First-principles data

DFT-r2SCAN predicts that the Ti_W substitutional defect at the (114) symmetric [1-10]-tilt grain boundary in C11b WSi2 (substituting for W 2.5 Å from the boundary plane, one solute atom per 0.82 nm²) (remark: not checked against measurements) has a segregation energy from substitutional solution in the WSi2 bulk (negative when the solute is bound) of -0.14 eV.